With HSEsol, we obtain for Zn2PdNiAs2 [P-4m2, tetragonal] a computed E_g of 0.00 eV.